DFT results

Compound, System, Functional, Remark, ¹¹⁵In NMR quadrupolar coupling parameter C_Q [MHz]
amorphous In-Ga oxide (In:Ga = 2:1), "In atom (bonded to 6 O; 3.23 Å from the defect) at interstitial H (charge -1; as a hydroxyl; nearest metals Ga at 2.6 Å, In at 2.7 Å, In at 2.7 Å, In at 2.8 Å and Ga at 3.0 Å)", LAK on r2SCAN geometries, "such values missed their lab check, which had only other elements; a learned potential made the glass; it may ionize in a larger cell; metals trap two of the electrons, and in HSE06 such forms are almost never as stable as charge +1", 196